First-principles data

- tungsten triselenide (WSe3) (space group P6/mmm, #191): LDA (remark: doubtful: it includes the strain energy of another functional's geometry) energy per atom referenced to the P4/ncc structure 262.5 meV/atom